- MgBa$_{2}$F$_{6}$(100) surface (space group #139), 6.0 Å film: optPBE-vdW (remark: doubtful: it includes the strain energy of another functional's geometry) E$_{surf}$ 0.7 J/m2
- CeYbSe$_{3}$(100) surface (space group #63), 8.0 Å film: BEEF-vdW (remark: doubtful: it includes the strain energy of another functional's geometry) E$_{surf}$ 0.7 J/m2
- HgCoZr (space group #189): GGA-PBEsol (remark: doubtful) net spin moment 0.0 Bohr magnetons per atom
- SnInBr$_{3}$ (space group #148): GGA-PBEsol (remark: doubtful) relative permittivity ε$_{r}$ (electronic contribution, averaged over directions) 5.436, directionally averaged long-wavelength refractive index 2.332